{"formula": "monoclinic Cd3 Hg3 Se5 Te1", "sg": "C2/m, no. 12", "xc": "r2SCAN", "V/N [Å^3/atom]": 24.3}
{"formula": "cubic In3 Mn1 Sr1", "sg": "Pm-3m, no. 221", "case": "+2% uniaxial strain along [001], other dimensions held", "xc": "LDA", "net magnetization [μ_B/atom]": 0.00}
{"formula": "orthorhombic As1 Co1 Sc2", "sg": "Amm2, no. 38", "case": "+1.2% biaxial strain in the (010) plane", "xc": "PBEsol", "DOS near EF (about ±0.2 eV) [states/eV per atom]": 0.640, "Fermi velocity averaged over the Fermi surface [10⁵ m/s]": 2.019, "energy difference ΔE with respect to the unstrained lattice [meV atom⁻¹]": 2.244, "average in-plane normal stress (+ tensile, − compressive) [GPa]": 2.075}
{"formula": "MgCdZn2S4", "sg": "I-42m", "case": "+1.5% biaxial strain in the (001) plane", "xc": "PBEsol", "reciprocal of the direction-averaged inverse hole effective mass [m_0]": 0.513, "energy difference ΔE with respect to the unstrained lattice [meV atom⁻¹]": 1.839, "average in-plane normal stress (+ tensile, − compressive) [GPa]": 0.981}
{"formula": "triclinic C4H9NO2Se", "sg": "P-1, no. 2", "case": "on the lattice of C4H9NO2S", "xc": "rVV10", "calculated Eg^dir [eV]": 3.697}
{"formula": "LaSb2", "sg": "P4/nmm", "xc": "rVV10", "DOS near EF (about ±0.4 eV) [states/eV per atom]": 0.718}
{"formula": "orthorhombic Nb2 Pt1 Zr1", "sg": "Ama2, no. 40", "case": "at 3 GPa", "xc": "r2SCAN", "first-shell Zr bond distance (max.) [Å]": 3.233, "volumetric change [%]": -1.508}
{"formula": "tetragonal P1 Si1 Ti1", "sg": "P4/nmm, no. 129", "xc": "r2SCAN", "V/N [Å^3/atom]": 14.7}
{"formula": "triclinic C17H15NO4", "sg": "P1, no. 1", "xc": "HSE06+D3", "first-shell O bond distance (max.) [Å]": 1.228}
{"formula": "tetragonal As1 Fe1 Pd1 Pt4", "sg": "P4/mmm, no. 123", "xc": "r2SCAN", "DOS near EF (about ±0.4 eV) [states/eV per atom]": 0.398, "largest atomic spin magnetic moment [μB]": 3.609}
{"formula": "CeFeGe2", "sg": "Cmcm", "case": "on the lattice of CeFeSi2", "xc": "HSE06", "calculated band gap [eV]": 0.00}
{"formula": "CdPb4Se5", "sg": "I4/mmm", "case": "-1% biaxial strain in the (110) plane", "xc": "DD-PBE0", "calculated Eg^dir [eV]": 0.772}